Compound; Symmetry; System; Theory; Calculated widest gap near the Fermi level [eV]; Calculated gap between filled and empty levels [eV]
HfPtSi; F-43m; neutral Si-site vacancy (VSi), 24-site supercell; PBEsol; 0.567; 0.000
SiGe7; P-43m; -; r2SCAN; 0.366; 0.366